crystal  space group  theory  density [g/cm³]  energy above competing phases [meV/atom]  cohesive energy [eV/atom]  states at Fermi level [per eV per atom]
Ni2CoTe2  R-3m  DFT (r2SCAN)  8.14  85  3.79  0.48